Simulation summary

At the HSE06 on r2SCAN geometries level, a Zn atom (neighbours O at 1.90, 1.92, 1.96 and 2.40 Å; nearest metal Ga at 2.96 Å; 4.17 Å from the defect) at an O vacancy holding one H (charge 0; as H on metal; the missing O was bonded to 2 Ga and 1 Zn; nearest metals Ga at 1.8 Å, Zn at 2.0 Å, Ga at 2.4 Å, Zn at 2.5 Å and Zn at 3.1 Å) in amorphous indium gallium zinc oxide with an atomic ratio of In:Ga:Zn = 1:3:6 (remark: a learned potential made the glass; it may ionize in a larger cell; this form is never the stable one in HSE06) shows a s-channel spin population in the atom's projector augmented-wave sphere of 0.003 electrons, a n_p↑ − n_p↓ within the atomic PAW sphere of 0.003 electrons and a d-projected spin population within the atomic PAW sphere of 0.001 electrons. At the LAK on r2SCAN geometries level, an In atom (neighbours O at 2.07, 2.08, 2.12 and 2.25 Å; nearest metal Ga at 2.96 Å; 2.14 Å from the defect) with the most spin in its sphere at an O vacancy (charge +1; the missing O was bonded to 2 In and 1 Ga; nearest metals Ga at 1.8 Å, In at 2.1 Å, In at 2.4 Å, In at 2.8 Å and Ga at 3.4 Å) in amorphous indium gallium zinc oxide with an atomic ratio of In:Ga:Zn = 2:1:1 (remark: a learned potential made the glass; this form is never the stable one in HSE06) shows a s-channel spin population in the atom's projector augmented-wave sphere of 0.068 electrons, a n_p↑ − n_p↓ within the atomic PAW sphere of 0.072 electrons and a d-projected spin population within the atomic PAW sphere of 0.008 electrons. At the HSE06 on r2SCAN geometries level, a Zn atom (neighbours O at 1.93, 1.97, 1.99 and 2.07 Å; H at 1.81 Å; nearest metal Zn at 2.80 Å; 1.81 Å from the defect) at an O vacancy holding two H (charge +1; as two H on metals; the missing O was bonded to 1 Ga and 3 Zn; nearest metals Zn at 1.8 Å, Zn at 1.9 Å, Zn at 2.6 Å, Ga at 3.1 Å and In at 3.4 Å) in amorphous form of InGaZnO4 (remark: a learned potential made the glass; the structure isn't a minimum in HSE06; this form is never the stable one in HSE06) shows a s-channel spin population in the atom's projector augmented-wave sphere of -0.010 electrons, a n_p↑ − n_p↓ within the atomic PAW sphere of -0.002 electrons and a d-projected spin population within the atomic PAW sphere of 0.056 electrons. According to HSE06 on r2SCAN geometries, an O atom (neighbours In at 2.01 Å (which has 4 O), In at 2.13 Å (6 O), In at 2.23 Å (6 O); 2.6 Å from the defect) at an O vacancy (charge +1; the missing O was bonded to 4 In; nearest metals In at 2.2 Å, In at 2.3 Å, In at 2.3 Å, In at 2.4 Å and In at 3.6 Å) in amorphous In-Ga oxide (In:Ga = 3:1) (remark: a learned potential made the glass; it may ionize in a larger cell; this form is never the stable one in HSE06) has a s-channel spin population in the atom's projector augmented-wave sphere of 0.005 electrons and a n_p↑ − n_p↓ within the atomic PAW sphere of 0.032 electrons.